Calculated properties

| Compound | Symmetry | Case | Theory | Remark | Result |
|---|---|---|---|---|---|
| additional H atom in a-TaC | - | mean across supercells | r²SCAN on a learned potential's geometries | a learned potential made the glass | mean elementary jump distance along the easiest system-spanning path 1.8 angstrom |
| θ-Al<sub>2</sub>O<sub>3</sub> | - | pair made of interstitial H and a Ga-for-Al substitution (H<sub>i</sub>–Ga<sub>Al</sub>), charge +1, C1 symmetry, local vibrational mode: the highest of 3, mainly a stretch of O-H | PBEsol at r²SCAN's lattice | rough, as the stretch pulls hard on its neighbours | harmonic frequency calculated in the 100-atom host supercell with one k-point 1395 cm-1 |
| hexagonal MoP | P-6m2 | Nb impurity, chemical-potential range limited by precipitation of the pure elements or by vacancies forming spontaneously, without other compounds as competing phases | r²SCAN | not checked against measurements | Q<sub>int</sub> (equilibrium, Mo-rich, from the most stable site) 8.70 eV; Q<sub>int</sub> (equilibrium, P-rich, from the most stable site) 10.12 eV |
| gas-phase dissociative electron attachment e⁻ + SeMe(NHtBu) → Se(NHtBu)⁻ + CH3 | - | - | PBE0-D3(BJ)//ωB97X-D3(BJ) | not checked against measurements | thermochemical reaction threshold ΔE(0 K) 0.94 eV |
| the reaction MoBr4* → MoBr3* + Br* on Mo(110) precovered with 14.3 Zn per nm² | - | 1.12 nm² cell | harmonic transition-state theory on r²SCAN+rVV10//rev-vdW-DF2 | the same calculation in rev-vdW-DF2 missed its lab check on clean surfaces' barriers; may be too fast, as any rise to the separated fragments isn't counted | log10 of the rate constant of the forward reaction in s⁻¹ at 200 °C 4.2; log10 of the rate constant of the forward reaction in s⁻¹ at 300 °C 5.8; log10 of the rate constant of the forward reaction in s⁻¹ at 400 °C 6.9; log₁₀ of the surface reaction probability per collision from the gas phase at 300 °C 0.0 |
| amorphous HfSiO4 | - | reaction Hf-O + H2S → Hf-SH + H-O of one molecule with one Hf-O bond, at one 2.07 Å bond picked as typical, with the attacked Hf bonded to 6 O, and the leaving O to 1 Si and 2 Hf at angles of 100° and 141° to the bond | transition-state theory on r²SCAN+rVV10 | not checked against measurements; a learned potential made the glass; the search is unsure in glasses with a metal; the attacked bond doesn't fully break; no tunnelling or back reaction | log10(k/s⁻¹) at 400 °C, with the molecule already next to the bond 8.8; log₁₀ k<sub>eff</sub> (effective rate per bond in s⁻¹, equilibrium with 1 bar gas, 400 °C) -9.4; log10(k/s⁻¹) at 900 °C, with the molecule already next to the bond 10.6; log₁₀ k<sub>eff</sub> (effective rate per bond in s⁻¹, equilibrium with 1 bar gas, 900 °C) -3.4 |
| amorphous mixed oxide of indium, gallium and zinc in the atomic proportions 1:1:4 | - | O atom (of a hydroxyl; neighbours Zn at 1.98 Å (which has 3 O), Zn at 2.01 Å (4 O), Zn at 2.15 Å (5 O); H at 1.002 Å; 1.0 Å from the defect) at interstitial H (charge -1; as a hydroxyl; nearest metals Zn at 2.3 Å, Zn at 2.7 Å, Zn at 2.7 Å, Ga at 2.8 Å and In at 2.8 Å) | LAK ΔSCF on r²SCAN geometries | a learned potential made the glass; metals trap two of the electrons, and in HSE06 such forms are almost never as stable as charge +1; includes a lasting rearrangement of the glass; without the cell's charged background, about 0.2 eV higher per unit of positive charge | O 1s core-level shift (CLS) from the mean O binding energy in the pristine film 0.94 eV |
| reaction Rh(MeCp)(chd)(g) + 3 N2H4(g) → Rh(s) + C6H6(g) + 6 HCN(g) + 15/2 H2(g) | - | chd: 1,3-cyclohexadiene | rev-vdW-DF2 | this method missed its lab check, putting depositions too far uphill | reaction energy (electronic) 6.86 eV; Gibbs reaction energy at 200 °C, all gases at 1 bar each -2.20 eV; Gibbs reaction energy at 300 °C, all gases at 1 bar each -3.66 eV; Gibbs reaction energy at 400 °C, all gases at 1 bar each -5.15 eV |